Calculated properties

SiO<sub>2</sub>(101) (α-cristobalite) with 4.9 F nm⁻², ligand transfer F* + B(CH3)3 → CH3* + BF(CH3)2, which hands CH3 to a top Si atom (originally bonded to 3 O and 1 F), 1.63 nm² cell | transition-state theory on ωB97M-V//r²SCAN+rVV10 (remark: r2SCAN+rVV10 missed its lab check on barriers) | base-10 logarithm of the forward rate per unoccupied site in s⁻¹, from the gas at 1 Torr, 150 °C: -19.8 | base-10 logarithm of the forward rate per unoccupied site in s⁻¹, from the gas at 1 Torr, 250 °C: -16.1 | base-10 logarithm of the forward rate per unoccupied site in s⁻¹, from the gas at 1 Torr, 350 °C: -13.7 | log10 of the rate coefficient in s⁻¹ for crossing the activation barrier from the adsorbed state, 150 °C: -11.8 | log10 of the rate coefficient in s⁻¹ for crossing the activation barrier from the adsorbed state, 250 °C: -7.6 | log10 of the rate coefficient in s⁻¹ for crossing the activation barrier from the adsorbed state, 350 °C: -4.8
β-ZrF<sub>4</sub> (-111) surface, ligand transfer F* + BBr3 → Br* + BFBr2, which hands Br to a top Zr atom (originally bonded to 6 F), 1.80 nm² cell | transition-state theory on r²SCAN+rVV10 (remark: this method missed its lab check on barriers) | base-10 logarithm of the forward rate per unoccupied site in s⁻¹, from the gas at 1 Torr, 150 °C: 1.0 | base-10 logarithm of the forward rate per unoccupied site in s⁻¹, from the gas at 1 Torr, 250 °C: 1.0 | base-10 logarithm of the forward rate per unoccupied site in s⁻¹, from the gas at 1 Torr, 350 °C: 0.9 | log10 of the rate coefficient in s⁻¹ for crossing the activation barrier from the adsorbed state, 150 °C: 6.7 | log10 of the rate coefficient in s⁻¹ for crossing the activation barrier from the adsorbed state, 250 °C: 7.8 | log10 of the rate coefficient in s⁻¹ for crossing the activation barrier from the adsorbed state, 350 °C: 8.4